Computed values

## Mg6CuGa [Amm2], Mn substituting for Mg (site 2 of 4), 1 in 24
PET-OMat-S (machine-learned potential) results
substitutional energy: 0.53 eV